We ran transition-state theory on optB88-vdW//r2SCAN+rVV10 on SiCl4 adsorbed on OH-terminated amorphous HfO2 (6.7 OH nm⁻²) (A = 1.19 nm² per cell) (remark: not checked against measurements; one patch of a glass that a learned potential made) and found that its molecular desorption activation energy from the local Arrhenius slope at 250 °C is 1.19 eV, its decadic logarithm of the molecular desorption rate constant in s⁻¹ at 150 °C is 4.1, its decadic logarithm of the molecular desorption rate constant in s⁻¹ at 250 °C is 6.8, its decadic logarithm of the molecular desorption rate constant in s⁻¹ at 350 °C is 8.6 and its decadic logarithm of the molecular desorption rate constant in s⁻¹ at 450 °C is 9.9.

We ran r2SCAN+rVV10 on the reaction [C6H5N]* + Hf(NMe2)4 → NMe2* + [C6H5N]Hf(NMe2)3 (Hf(NMe2)4 = tetrakis(dimethylamido)hafnium) at a full inhibitor layer of aniline (bound by aniline → C6H6N* + ½ H2; 4.0 per nm²), less one molecule per cell, on Ru(0001) surface covered by a quarter monolayer of oxygen on hcp sites in a (2×2) pattern (A = 1.76 nm² per cell) (remark: not checked against measurements; what leaves is a radical) and found that its reaction energy between isolated reactants and isolated products is 1.78 eV.

When the reaction Hf(NEtMe)4 → Hf(NEtMe)3* + NEtMe* (opening one of the surface's Si-O bonds; Hf(NEtMe)4 = tetrakis(ethylmethylamido)hafnium) on a-SiO2 with a Si-CH3 coverage of 4.1 nm⁻² (A = 1.45 nm² per cell) is calculated with HSE06-D3(BJ)//r2SCAN+rVV10 (remark: r2SCAN+rVV10 missed its lab check on barriers; a lower path may exist; may include the release of crowding strain; one patch of a glass that a learned potential made; the saddle covers only part of the step; the slab may have a lower form), the activation energy Ea referenced to the adsorbed state is 1.79 eV and the ETS relative to the separated reactants is 0.77 eV.

When the reaction RuO4 → RuO3* + O* on (2×1)-O/W(110) with 1/2 ML of O at 3-fold sites (A = 1.13 nm² per cell) is calculated with r2SCAN+rVV10 (remark: not checked against measurements; other bonds change too), the reaction energy from the separated reactants to the adsorbed products is -7.46 eV.